First-principles data

Crystal  Space group  System  Method  Result
SbTaSe4  Cm, #8  ultrathin sheet, 3 layers  PBE+D3(BJ)  energy of cleavage 0.46 J/m^2
SnPtS4  C2/m  sheet, 2 layers  HSE06@PBE  computed band gap 1.80 eV
Sn2S3Se  Ima2  neutral S interstitial, 24-atom cell, from the pure elements  PET-OMat-S (machine-learned potential)  E_form 1.17 eV
Al2Cu  -  slab model of the (100) surface, about 9 Å thick, with In for the outermost Al  DFT (PBE)  DOS near E_F (about ±0.2 eV) 0.536 states/eV per atom
Co3Ni3Sn4Te3S  Cm  -  DFT (PBEsol)  formation enthalpy -0.17 eV/atom
ScAl3O6  P-3m1, #164  -  DFT (PBE)  mean atomic volume 10.0 Å³/atom
PbSnS2  Amm2  (010) surface, 6.1 Å film  r2SCAN meta-GGA  mean NN distance 2.543 angstrom; distance between the top and bottom atomic planes of the slab 3.962 angstrom; minimum nearest-neighbour distance 2.361 angstrom
TiCoNiSi2(100) slab  I-4m2, #119  3.6 Å film  DFT-LDA  vacuum work function 4.48 eV
MgAl7(11-20) slab  R-3m, #166  4.3 Å film  MEAM (force field)  specific surface energy 0.76 J/m^2
CsKAgSbCl6  F-43m, #216  -  r2SCAN meta-GGA  formation enthalpy -1.47 eV/atom
GaAlInN3(11-20) slab  P3m1, #156  6.1 Å film  PET-OMat-S+D3(BJ) (machine-learned potential)  specific surface energy 2.01 J/m^2
NiAgCu4(010) slab  Cm, #8  7.4 Å film  DFT (PBE)  DOS near E_F (about ±0.2 eV) 0.435 states/eV per atom